Computed values

Zn₄PtHf₅ (P4/mmm, no. 123), In replacing Zn (next to 8 Hf, 1 Pt and 5 Zn), 1/16 substitution
functional: HISS
density of electronic states g(E) within roughly 0.4 eV on either side of the Fermi level: 0.407 states/eV per atom

ScCeSb (001) (I4/mmm, no. 139), 8.1 Å slab
functional: DFT-PBEsol
density of electronic states g(E) within roughly 0.2 eV on either side of the Fermi level: 3.951 states/eV per atom
spin polarization P close to the Fermi level: 70.54 %
maximum local spin moment: 1.224 Bohr magnetons

CdTi₂C (P6₃/mmc, no. 194), neutral Ti vacancy, 32 atoms per supercell, pure elements as reference
functional: MACE-MPA-0 (machine-learned potential)
E_f: 3.72 eV

SnCs₂Cl₃Br (100) (I4mm, no. 107), 5.5 Å slab
functional: HISS+SOC
theoretical direct gap E_g,dir: 3.991 eV

ordered La₂AsTe₀.₅S₀.₅ (Imma, no. 74), neutral La vacancy (next to 3 As, 1 S and 2 Te), 32-atom host supercell
functional: DFT-PBEsol
density of electronic states g(E) within roughly 0.4 eV on either side of the Fermi level: 0.324 states/eV per atom

anticotunnite lithium oxide (001), 5.8 Å slab
functional: EV93
ionization potential: 3.15 eV

Co9B2Ge4 (I-42m), neutral O interstitial, 30-atom cell
functional: DFT-r2SCAN
density of electronic states g(E) within roughly 0.4 eV on either side of the Fermi level: 0.495 states/eV per atom
spin polarization P close to the Fermi level: -25.16 %
total spin magnetic moment of the cell: 14.94 Bohr magnetons
maximum local spin moment: 1.306 Bohr magnetons

FrInO2 (I-42d), neutral Fr vacancy, 32-atom cell, from the pure elements
functional: DFT-r2SCAN
E_f: 3.84 eV

ZrPtIn (F-43m)
functional: PET-OMat-S (machine-learned potential)
bulk modulus B_0: 115 GPa

Ba3Mg2 (P4/mmm), (101) surface, 12.6 Å film
functional: DFT-r2SCAN
work function φ: 2.67 eV

ordered GaSe₀.₃₇₅S₀.₆₂₅ (P1, no. 1), As replacing Se (site 1 of 3), 1/6 substitution
functional: PBEsol+D3(BJ)
remark: doubtful: it includes the strain energy of another functional's geometry
energy of substitution: 1.71 eV

ZrTaSi (P4/nmm), (100) surface, 5.7 Å film
functional: DFT-PBEsol
surface energy: 2.64 J m⁻²

PtNi3 (R-3m)
functional: DFT-HSE06
remark: doubtful
volume per atom: 12.6 A^3/atom

ordered Pb₄SnSe₂.₅Te₂.₅ (P1, no. 1), Sb replacing Te (site 2 of 5), 1/10 substitution
functional: DFT-HSE06
theoretical largest gap near E_F: 0.390 eV
theoretical energy of the lowest unoccupied state relative to the highest occupied state: 0.000 eV

Al₅Ni₄Ti (110) (P4/mmm, no. 123), 6.0 Å slab
functional: DFT-HSE06
remark: doubtful: it includes the strain energy of another functional's geometry
surface energy: 1.82 J m⁻²

ScV2B6 (P6/mmm), neutral Sc-on-V antisite, 27-atom cell
functional: DFT (LDA)
density of electronic states g(E) within roughly 0.4 eV on either side of the Fermi level: 0.250 states/eV per atom

montroydite (HgO) (Pnma), Fe substituting for Hg, 1 in 16
functional: rVV10
energy of substitution: -0.95 eV

Al₁₀CuMo (P-1, no. 2), neutral Al vacancy (next to 9 Al and 3 Cu), 36 atoms per supercell, pure elements as reference
functional: DFT-r2SCAN
E_f: 0.22 eV

IrBa₂O₄ (I4/mmm, no. 139), Br replacing O (next to 1 Ir), 1/20 substitution
functional: DFT-HSE06
density of electronic states g(E) within roughly 0.4 eV on either side of the Fermi level: 0.261 states/eV per atom

lithium cadmium borate (001) (P-1, no. 2), 11.0 Å slab
functional: HISS+SOC
theoretical E_g: 5.21 eV

Au₄Ag₄Li₃ (Cm, no. 8)
functional: vdW-DF-cx
remark: doubtful: it includes the strain energy of another functional's geometry
formation energy from the elements: -0.25 eV/atom

Ti₂AlKO₆ (C2/c, no. 15)
functional: vdW-DF3-opt2
remark: doubtful
hole effective mass m_h* harmonically averaged over directions: 2.311 m_0

VSCl (C2/m, no. 12)
functional: PBEsol+DMFT
remark: doubtful: the cells may be in different spin or electronic states, so their differences needn't come from the stated change
theoretical E_g: 0.00 eV

Al₂GaCuRh₂Hf₃ (Amm2, no. 38)
functional: PET-OMAD-S (machine-learned potential)
G_H: 57.70 GPa
E_VRH: 152.5 GPa
Poisson's ratio from the Hill-averaged bulk and shear moduli: 0.321
isotropic aggregate V_P: 4.558 km/s
polycrystalline shear wave velocity: 2.338 km/s
elastic Debye temperature θ_D: 308.0 K